Simulation summary

Task: estimate the RPBE result for Cu5PdLa2 [No. 63].
Answer: adsorption energy of H by RPBE -0.44 eV

Task: estimate the HSE result for Be2PN3 [No. 36].
Answer: theoretical band gap 6.3 eV